Simulation summary

compound  space group  method  result
rhombohedral PbSbO₃Cl  R3̄  a calculation of effective masses (r²SCAN on HSE06+D3's structure, without spin-orbit coupling)  hole mass in the lightest direction 4.13 mₑ; hole mass in the heaviest direction 5.03 mₑ; holes' distance to the next band at their edge 0.69 eV; electrons' least distance to the next band, among the states near their edge 1.17 eV; holes' least distance to the next band, among the states near their edge 0.29 eV
monoclinic Be₂Zn₃Te₅  C2  a calculation of effective masses (r²SCAN on HSE06's structure, without spin-orbit coupling)  hole mass in the lightest direction 0.49 mₑ; hole mass in the heaviest direction 0.58 mₑ; density-of-states mass of the holes 1.15 mₑ; holes' distance to the next band at their edge 0.02 eV; holes' least distance to the next band, among the states near their edge 0.00 eV